DFT results

the reaction WOCl4* → WOCl3* + Cl* on Si-terminated tetragonal WSi2(112) precovered with 6.4 Cl per nm², 1.24 nm² cell
functional: harmonic transition-state theory on RPBE//rev-vdW-DF2
remark: the layer has a lower arrangement that the search missed; the surface itself rearranges; may include a further rebuilding of the surface; any barrier to entering the layer is left out; only an estimate, as no saddle converged; may be too fast, as any rise to the separated fragments isn't counted
log₁₀ of the reaction probability per gas-surface collision at 300 °C, without blocking by the layer: -18.0

HCOOH(ads) → COOH(ads) + H(ads) on Ru(0001) at a Cl precoverage of 5.9 nm⁻², supercell area of 1.02 nm²
functional: harmonic transition-state theory on r2SCAN+rVV10//rev-vdW-DF2
remark: the same calculation in rev-vdW-DF2 missed its lab check on clean surfaces' barriers; any barrier to entering the layer is left out
log₁₀ of the reaction probability per gas-surface collision at 300 °C, without blocking by the layer: -2.1

reaction HI* → H* + I* on Rh(111) precovered with 1.9 acac per nm², 1.57 nm² cell, acac: acetylacetonate
functional: harmonic transition-state theory on RPBE//rev-vdW-DF2
remark: any barrier to entering the layer is left out; the saddle is mainly another motion than the bond's breaking
log₁₀ of the reaction probability per gas-surface collision at 300 °C, without blocking by the layer: -4.0

reaction NiCp(NO)* → Ni(Cp)* + NO* on Al/Ni-terminated NiAl(110) precovered with 4.3 C2H5 per nm², supercell area of 0.94 nm²
functional: harmonic transition-state theory on RPBE//rev-vdW-DF2
remark: the barrier may be too high, as the path starts above the reactants' lowest state; the layer rearranges into a higher form than its reference, and a lower one may exist; may be too fast, as any rise to the separated fragments isn't counted
log₁₀ of the reaction probability per gas-surface collision at 300 °C, without blocking by the layer: -21.2

surface reaction SiH$_{2}$Cl$_{2}$* → SiHCl$_{2}$* + H* on CsCl-type RuSi (110), Ru/Si-terminated, carrying 7.2 Cl per nm² beforehand, supercell area of 0.97 nm²
functional: harmonic transition-state theory on RPBE//rev-vdW-DF2
remark: the surface itself rearranges
log₁₀ of the reaction probability per gas-surface collision at 300 °C, without blocking by the layer: -15.1

the reaction Mo((CH3)3CN)2(N(CH3)2)2* → Mo((CH3)3CN)2(CH3NCH2)(N(CH3)2)* + H* on Mo(321) precovered with 3.0 N(CH3)2 per nm², 1.67 nm² cell
functional: harmonic transition-state theory on optB88-vdW//rev-vdW-DF2
remark: the same calculation in rev-vdW-DF2 missed its lab check on clean surfaces' barriers; any barrier to entering the layer is left out; may be too fast, as any rise to the separated fragments isn't counted; further bonds break past the saddle
log₁₀ of the reaction probability per gas-surface collision at 300 °C, without blocking by the layer: -16.6

loss of one H atom from adsorbed CH$_{3}$CH(CH$_{3}$)OH to the Ir(111) surface, leaving CH$_{3}$C(CH$_{3}$)OH* and H*, at a CO precoverage of 7.8 per nm², supercell area of 1.03 nm²
functional: harmonic transition-state theory on optB88-vdW//rev-vdW-DF2
remark: the same calculation in rev-vdW-DF2 missed its lab check on clean surfaces' barriers; the barrier may be too high, as the path starts above the reactants' lowest state; the layer rearranges into a higher form than its reference, and a lower one may exist; the barrier may be too low, as DFT didn't follow the whole path; any barrier to entering the layer is left out; may be too fast, as any rise to the separated fragments isn't counted
log₁₀ of the reaction probability per gas-surface collision at 300 °C, without blocking by the layer: -4.8

elementary step H$_{2}$* → 2 H* on the Al-terminated (110) surface of Al$_{3}$Ti bearing 8.6 preadsorbed I per nm², supercell area of 1.4 nm²
functional: harmonic transition-state theory on rev-vdW-DF2
remark: this method missed its lab check on clean surfaces' barriers; the layer has a lower arrangement that the search missed; the surface itself rearranges; counts from the reactant's rearranged layer; the top may be too high, as its layer is in a higher form than the reactant's; the search may have missed a lower arrangement of the layer; may include a further rebuilding of the surface; a lower path may have been missed; DFT didn't follow the whole path
log₁₀ of the reaction probability per gas-surface collision at 300 °C, without blocking by the layer: -13.7

dissociation of adsorbed SiHCl$_{3}$ into adsorbed SiHCl$_{2}$ and Cl on Co/Si-terminated CoSi(100) with 20.5 preadsorbed Co atoms per nm², supercell area of 1.17 nm²
functional: harmonic transition-state theory on r2SCAN+rVV10//rev-vdW-DF2
remark: the same calculation in rev-vdW-DF2 missed its lab check on clean surfaces' barriers; the energy of spin polarization is rev-vdW-DF2's; the slab's lower magnetic state isn't used; further bonds break past the saddle
log10 γ at 300 °C, γ = reaction probability per gas-surface collision: 0.0

reaction NiCp(NO)* → Ni(NO)* + (Cp)* on Si-terminated NiSi2(111) precovered with 7.8 Cl per nm², supercell area of 1.15 nm²
functional: harmonic transition-state theory on optB88-vdW//rev-vdW-DF2
remark: the same calculation in rev-vdW-DF2 missed its lab check on clean surfaces' barriers; the surface itself rearranges; the layer rearranges into a higher form than its reference, and a lower one may exist; any barrier to entering the layer is left out; only an estimate, as no saddle converged; may be too fast, as any rise to the separated fragments isn't counted
log₁₀ of the reaction probability per gas-surface collision at 300 °C, without blocking by the layer: -9.9

SiCl$_{4}$* → SiCl$_{3}$* + Cl* on Si-terminated TaSi$_{2}$(10-12) with 11.8 Si/nm² preadsorbed, supercell area of 1.53 nm²
functional: harmonic transition-state theory on RPBE//rev-vdW-DF2
remark: DFT didn't follow the whole path; may be too fast, as any rise to the separated fragments isn't counted
log10 γ at 300 °C, γ = reaction probability per gas-surface collision: -12.0

the reaction Al(N(CH3)2)3* → Al(N(CH3)2)2* + N(CH3)2* on Al-terminated θ-CuAl2(001) precovered with 2.2 Me-amd per nm², 1.83 nm² cell, Me-amd: N,N'-dimethylacetamidinate
functional: harmonic transition-state theory on rev-vdW-DF2
remark: this method missed its lab check on clean surfaces' barriers; the layer has a lower arrangement that the search missed; the layer rearranges into a higher form than its reference, and a lower one may exist; any barrier to entering the layer is left out; may be too fast, as any rise to the separated fragments isn't counted
log₁₀ of the reaction probability per gas-surface collision at 300 °C, without blocking by the layer: -1.1

reaction Ni(EtCp)2* → Ni(cyclo[C(CHCH3)CHCHCHCH])(EtCp)* + H* on Ni/Si-terminated NiSi(111) precovered with 7.8 Ni per nm², supercell area of 1.54 nm²
functional: harmonic transition-state theory on optB88-vdW//rev-vdW-DF2
remark: the same calculation in rev-vdW-DF2 missed its lab check on clean surfaces' barriers; may be too fast, as any rise to the separated fragments isn't counted
log10 γ at 300 °C, γ = reaction probability per gas-surface collision: 0.0

reaction Ru(tmm)(CO)3* → Ru(CH2C(CH)CH2)(CO)3* + H* on Al-terminated RuAl(100) precovered with 16.1 H per nm², 1.61 nm² cell, tmm: trimethylenemethane
functional: harmonic transition-state theory on rev-vdW-DF2
remark: this method missed its lab check on clean surfaces' barriers; any barrier to entering the layer is left out; may be too fast, as any rise to the separated fragments isn't counted
log₁₀ of the reaction probability per gas-surface collision at 300 °C, without blocking by the layer: 0.0

decomposition of Si$_{3}$H$_{8}$* into SiH$_{3}$SiHSiH$_{3}$* and H* over Si-terminated C54 TiSi$_{2}$(111) with CH$_{3}$ preadsorbed at 10.3 × 10¹⁴ cm⁻², supercell area of 1.36 nm²
functional: harmonic transition-state theory on rev-vdW-DF2
remark: this method missed its lab check on clean surfaces' barriers; the layer has a lower arrangement that the search missed; the surface itself rearranges; the layer rearranges into a lower form than its reference; may include a further rebuilding of the surface; the barrier may be too low, as DFT didn't follow the whole path
log₁₀ of the reaction probability per gas-surface collision at 300 °C, without blocking by the layer: -14.9